{"compound": "amorphous Zn2SiO4", "system": "reaction Zn-O + CH3OH → Zn-OCH3 + H-O of one molecule with one Zn-O bond, at one 2.11 Å bond picked as typical, with the attacked Zn bonded to 4 O, and the leaving O to 1 Si and 3 Zn at angles of 83°, 85° and 125° to the bond, at the transition state", "method": "r²SCAN+rVV10", "remark": "a learned potential made the glass; other bonds change too; a higher saddle may lie on the way", "Bader charge of the attacked Zn [e]": 1.40, "Bader charge of the leaving O [e]": -1.49, "Bader charge of the molecule's O [e]": -1.23, "Bader charge of the transferred H [e]": 0.63}